Simulation summary

Task: estimate the r²SCAN result for migration of the Ar interstitial in tetragonal TiAl (titanium aluminide) (space group P4/mmm, tetragonal) (top of the in-plane migration barrier, (001) plane, Ar in a 3Al+3Ti environment, host Al off-lattice) (remark: run without spin, though r2SCAN would give the crystal moments).
Answer: Bader charge on Ar -0.64 e and QTAIM atomic basin volume of Ar 16.1 Å^3

Task: estimate the optB88-vdW//rev-vdW-DF2 result for atomic F adsorbed on PtSi(011) (indexed with b < a < c, Si termination) pre-dosed to 5.7 F per nm² (1.58 nm² of surface per periodic cell) (remark: the same calculation in rev-vdW-DF2 missed its lab check on clean surfaces; the surface itself rearranges; the layer rearranges into a lower form than its reference).
Answer: E$_{ads}$ (negative if bound) -4.72 eV and coverage-induced change in adsorption energy from the clean surface (positive if weaker) 0.94 eV

Task: estimate the HSE06 on r²SCAN geometries result for an O atom (bonded to 3 In; 2.93 Å from the defect) at an O vacancy holding one H (charge +1; as H on metal; the missing O was bonded to 1 In and 2 Ga; nearest metals Ga at 1.9 Å, Ga at 2.5 Å, In at 2.6 Å, In at 2.9 Å and Ga at 3.6 Å) in amorphous indium gallium oxide with an atomic In:Ga ratio of 2:1 (remark: such values missed their lab check; a learned potential made the glass).
Answer: ¹⁷O quadrupolar coupling constant C_Q 5.55 MHz

Task: estimate the HSE06 on r²SCAN geometries result for an O atom (bonded to 1 In and 3 Zn at 2.02 to 2.14 Å) in amorphous indium zinc oxide with an atomic In:Zn ratio of 1:2 (undefected host, quenched structure no. 3) (remark: such values missed their lab check; a learned potential made the glass; the sign means little, as η is near 1).
Answer: ¹⁷O quadrupolar coupling constant C_Q -3.37 MHz